First-principles data

With RPBE, we obtain for Si-site Sb at the Σ11 symmetric tilt grain boundary with (113) boundary plane and [1-10] tilt axis in fluorite NiSi2 (0.72 nm² per solute atom) (remark: not checked against measurements) an E_seg,min (from a substitutional site in bulk NiSi2, negative if bound) of -1.55 eV.